Calculated properties

formula  system  functional  remark  ⟨ICOHP⟩ of the I–Pt bonds of an fcc-site I adatom bonded to 3 Pt [eV]  average I-Pt bond order (ICOBI) for added I at an fcc hollow site bonded to 3 Pt
clean Pt(111) surface after uptake of 1.2 I atoms/nm²  cell area 0.80 nm²  r2SCAN+rVV10  from a provisional projection; r2SCAN+rVV10's magnetism here may be an artefact  -1.86  0.31